| formula | space group | functional | abs. cross section per particle volume (small sphere in water, 400–700 nm) [μm²/μm³] | abs. cross section per particle volume (small sphere in water, 700–1350 nm) [μm²/μm³] |
|---|---|---|---|---|
| ScPd7P2 | No. 139 | r2SCAN meta-GGA | 15 | 4.6 |
| ZrMnAs2 | No. 129 | r2SCAN meta-GGA | 15 | 4.5 |
| BaAuGe | P213 | r2SCAN meta-GGA | 15 | 7.7 |
| TiIr2Pt | P4/mmm | r2SCAN meta-GGA | 5.5 | 2.9 |
| Zr3NiAu2Zn3 | P-62m | r2SCAN meta-GGA | 15 | 4.5 |
| Sc2Zn2Ga3 | Cmcm | r2SCAN meta-GGA | 13 | 4.2 |
| La4Pd2Au5 | No. 10 | r2SCAN meta-GGA | 21 | 7.5 |
| Sc4CuS2 | No. 63 | r2SCAN meta-GGA | 24 | 7.7 |
| SrY4Pd5 | P4/mmm | r2SCAN meta-GGA | 33 | 7.6 |
| Mn2BiTe | No. 187 | r2SCAN meta-GGA | 13 | 2.3 |
| Mg5RhIr2 | No. 55 | r2SCAN meta-GGA | 21 | 4.4 |
| Ta7V6 | No. 166 | r2SCAN meta-GGA | 9.8 | 3.2 |
| La2CoN3 | No. 71 | r2SCAN meta-GGA | 13 | 8.2 |
| Sc4PtZn3 | No. 123 | r2SCAN meta-GGA | 21 | 7.6 |
| Ni2PdGe2 | Immm | r2SCAN meta-GGA | 18 | 6.4 |
| Rh4CuAl3 | No. 47 | r2SCAN meta-GGA | 17 | 5.5 |
| HfNb2C2 | No. 71 | r2SCAN meta-GGA | 14 | 6.5 |
| Ti5C4N | No. 71 | r2SCAN meta-GGA | 10 | 7.9 |
| LaIn2 | No. 227 | r2SCAN meta-GGA | 12 | 4.2 |
| Pd5CdP | No. 123 | r2SCAN meta-GGA | 17 | 4.8 |
| Nb2CrMn3 | No. 166 | r2SCAN meta-GGA | 9.8 | 3.5 |
| Cr2Ir | No. 227 | r2SCAN meta-GGA | 7.7 | 3.3 |
| PaTc2Al | P4/mmm | r2SCAN meta-GGA | 9.3 | 5.1 |
| Sr2AuZn | No. 11 | r2SCAN meta-GGA | 43 | 5.5 |
| Nb10Ga3Sn3 | No. 42 | r2SCAN meta-GGA | 13 | 4.6 |
| Sc3ZrZn2 | No. 123 | r2SCAN meta-GGA | 18 | 7.4 |
| Mg2Ag5In5 | No. 47 | r2SCAN meta-GGA | 10 | 2.8 |
| Y6Zn5Sn | No. 65 | r2SCAN meta-GGA | 15 | 4.4 |
| VNi15Si4 | No. 123 | r2SCAN meta-GGA | 14 | 2.4 |
| V3Mo2B6 | No. 65 | r2SCAN meta-GGA | 14 | 5.0 |
| LiCaSnN | No. 107 | r2SCAN meta-GGA | 30 | 4.7 |
| Mg5Pd4Ga | P4/mmm | r2SCAN meta-GGA | 23 | 2.6 |